Simulation summary

[SevenNet-0 (machine-learned potential)] AlNbZrC (P6₃mc): Voigt–Reuss–Hill shear modulus = 46.37 GPa, Young's modulus (Voigt–Reuss–Hill average) = 124.4 GPa, C11 = 183.3 GPa, C12 = 91.05 GPa, C13 = 108.8 GPa, C33 = 196.4 GPa
[DFT-PBEsol] In₂MgS₄ (P4̄2m): Voigt–Reuss–Hill shear modulus = 17.86 GPa, Young's modulus (Voigt–Reuss–Hill average) = 45.95 GPa, C11 = 51.76 GPa, C12 = 36.22 GPa, C13 = 26.70 GPa